DFT results

InGa4Al3P8 (R3m) by r²SCAN+rVV10 (remark: doubtful: it includes the strain energy of another functional's geometry) => formation energy -0.56 eV/atom